First-principles data

According to strained cells' stresses (r²SCAN+rVV10), Hg2STe3Zn2 in C2 has a longitudinal modulus used as AMSET input of 77 GPa.

According to DFT-HSE06, Na3OBr in Pm-3m has a calculated smallest valence-to-conduction band separation at the same k-point of 3.38 eV.

At the anisotropic Eliashberg theory in r²SCAN level, Al6CuRu5 in Immm shows a Tc (anisotropic Eliashberg, r2SCAN, any SOC correction included) of 0.0 K.

According to r²SCAN+rVV10, GeK2MgTe4(2 1 1) in I-42m (remark: may be polar) has a γ_surf of 0.41 J/m².

At the DFT-r2SCAN level, half-Heusler MgPtSb in F-43m shows a crystal density of 9.09 g/cm3, an energy above the lowest-energy combination of other phases of -101 meV per atom, an E_coh of 4.10 eV/atom and a DOS at the Fermi level of 0.40 per eV per atom.

At the r²SCANh, of the electrons alone, at long wavelengths level, CdCu2S3SeSi in Cm shows a birefringence magnitude of 0.044 and a RI of 2.548.

According to Boltzmann equation in r²SCAN, Mg2CdZnS4 in Pmn21 (temperature: 300) has a Tr(κL)/3 at 300 K from DFT (r2SCAN) and the Boltzmann transport equation of 8.08 W/mK, a lattice thermal conductivity along the least conductive direction at 300 K (r2SCAN) of 6.51 W/mK, a κL,max/κL,min at 300 K (r2SCAN, BTE) of 1.47, a mean relative phonon linewidth at 300 K (BTE, r2SCAN) of 1.22 % and an off-diagonal fraction κOD/κL at 300 K (BTE, r2SCAN) of 1.80 %.

At the DFT-PBEsol level, Bi2LaMg2 in P-3m1 shows a crystal density of 6.67 g/cm3, an energy above the lowest-energy combination of other phases of 22 meV per atom and a DOS at the Fermi level of 0.54 per eV per atom.